Calculated properties

Formula	Space group	Case	Theory	Formation enthalpy [eV per atom]	experiment
monoclinic GeRuO4	P21/c	-	r2SCAN+U	-1.51	-
monoclinic vanadium dioxide	C2/c	-	r2SCAN+U	-2.44	VO2 (II): formation enthalpy = -721 kJ/mol, or -2.49 eV/atom (298 K)
orthorhombic Ti5MoAl2	Amm2	-	r²SCAN	-0.31	-
orthorhombic Ba3Ni2O5	Pmma	-	r2SCAN+U	-2.14	-
monoclinic SrSc3As3	C2/m	-	r²SCAN	-1.38	-
rhombohedral GeMo2N4	R3m	-	r²SCAN	-0.29	-
orthorhombic FeScSb2O6	Pcc2	-	r2SCAN+U+rVV10	-2.10	-
rhombohedral Ni2ScNbO6	R32	-	r2SCAN+U	-2.52	-
MgAl3GeN5	Pmn21	no spin	r²SCAN	-1.22	-
monoclinic Ca3La2N4	C2/m	-	r²SCAN	-1.19	-
Tl(OH)3	R-3	-	r2SCAN+rVV10	-1.00	Tl(OH)3 (phase not stated): formation enthalpy = -156 kcal/mol (298 K)
trigonal Ni3Ga2Sb4	P-3m1	-	r2SCAN+rVV10	-0.23	-